compound & space group & system & theory & remark & result \\
\hline
Ga$_3$In$_3$As$_4$Sb$_2$ & No. 156 & - & PET-MAD-S 1.6 (machine-learned potential) & - & polycrystalline shear modulus in the Voigt-Reuss-Hill approximation 27.83 GPa; VRH-averaged elastic modulus E 71.18 GPa; C$_{11}$ 92.98 GPa; C$_{12}$ 34.42 GPa; C$_{13}$ 29.60 GPa; C$_{33}$ 110.2 GPa \\
HfPt2Se6 & P-3m1 & at 8 GPa & r2SCAN+D3(BJ) & - & calculated bandgap 0.00 eV \\
zirconium ruthenium boride (ZrRu$_3$B) & No. 221 & - & PBEsol & - & calculated bandgap 0.00 eV \\
orthorhombic B19 nitinol & - & - & vdW-DF-C09 & - & average v$_F$ 2.720 10⁵ m/s \\
TeSe$_2$ & No. 5 & [010] axis strained uniaxially by -0.8% & rVV10 & doubtful: it relaxed to a cell whose proportions differ from the given one's by over 8% & softest optical mode frequency at q = 0 (negative if unstable) 98.69 cm⁻¹ \\
barium copper silicide (BaCu$_2$Si) & No. 59 & - & PBEsol & - & Θ$_D$ (elastic) 255.4 K \\
SnHfSe$_3$S & No. 8 & - & rVV10 & - & formation energy per atom -0.85 eV per atom \\
calcium zinc oxide (CaZn$_7$O$_8$) & No. 156 & (10$\bar{1}$0) biaxial strain, ε$_∥$ = +2.25%, ε$_⊥$ = 0 & r2SCAN & - & softest optical mode frequency at q = 0 (negative if unstable) 88.92 cm⁻¹; average high-frequency dielectric constant 4.219; orientationally averaged refractive index in the long-wavelength limit 2.054 \\
PbSnPt$_2$Mg$_4$Sr$_2$ & No. 38 & - & r2SCAN & - & mass density 6.562 g/cm³; avg. NN distance r$_{NN}$ 2.835 Å; lattice parameter a 6.466 Å; unit cell dimension b 6.465 Å; lattice constant c 11.97 Å; Sn–neighbour distance averaged over the 5 closest atoms 2.895 Å \\
Sc$_3$P$_2$Se & No. 71 & - & MACE-MPA-0 (machine-learned potential) & - & volume per atom 19.2 Å^3/atom \\
Ga7P3AsSb3 & R3m & - & r2SCAN & - & volume per atom 24.2 Å^3/atom \\
YSc2Rh3Ni6 & C2/m & - & PBEsol & - & net spin moment 0.17 μB/atom \\
cadmium mercury zinc selenide (CdHgZnSe$_3$) & No. 44 & - & PET-OMAD-S (machine-learned potential) & - & polycrystalline shear modulus in the Voigt-Reuss-Hill approximation 18.23 GPa; VRH-averaged elastic modulus E 49.20 GPa; VRH Poisson's ratio 0.349; longitudinal sound speed in the polycrystalline material 3.484 km/s; polycrystalline shear wave velocity 1.678 km/s; Θ$_D$ (elastic) 188.8 K \\
Cd$_4$S$_3$Te & No. 8 & - & r2SCAN & - & volume per atom 27.6 Å^3/atom \\
CdZn2S3 & Cc & at 4 GPa & PBEsol & - & softest optical mode frequency at q = 0 (negative if unstable) 48.36 cm⁻¹; average high-frequency dielectric constant 6.199; orientationally averaged refractive index in the long-wavelength limit 2.490 \\
barium lithium nitride (BaLiN) & No. 107 & - & OFR2 & - & volume per atom 18.7 Å^3/atom \\